Computed values

| Formula | Space group | Case | Method | Average distance from each atom to its closest neighbor [Å] | Film thickness (nucleus to nucleus) [Å] | Closest atom–atom distance [Å] |
|---|---|---|---|---|---|---|
| ScGaN2 | P3m1 | (11-20) surface, 6.7 Å film | PBEsol | 1.928 | 5.238 | 1.860 |